compound & symmetry & functional & result \\
\hline
ZnLa2Se4 & Fd-3m & r²SCAN+rVV10 & electron occupation of the 5d subshell per lanthanum atom 1.8; electron occupation of the 4f subshell per lanthanum atom 0.2; occupied La 4f band centre relative to the VBM -0.80 eV; electron occupation of the 3d subshell per zinc atom 10; occupied Zn 3d band centre relative to the VBM -6.15 eV; electron occupation of the 4p subshell per selenium atom 4.8 \\
Al3AgY2 & Fmmm & r2SCAN meta-GGA & volume 21.5 Å3/atom \\